Simulation summary

Calculations on Ga3Ni2Ti3 (space group P-62m) with DFT (PBEsol) yield an E_f of -0.53 eV/atom.
With r2SCAN meta-GGA, we obtain for Bi2Sr4O (space group I4/mmm) a volume per atom of 31.7 Å³ per atom.
With r2SCAN meta-GGA, we obtain for Ru6AgCo (space group P2/m) an E_f of 0.28 eV/atom.
With MACE-MPA-0 (machine-learned potential), we obtain for NiCo3Ti2SiGe3 (space group P1) (uniaxial strain ∥ [100]: -2%) an elastic strain energy of 4.550 meV/atom and a uniaxial stress (+ tensile, − compressive) of -5.382 GPa.